Calculated properties

rev-vdW-DF2 predicts that BF2 on W(110) has a q_Bader(ads) of -0.51 e, a change in work function due to adsorption of one adsorbate per 1.14 nm² of 0.18 eV and a harmonic ν_max of the adsorbate of 1196 cm^-1.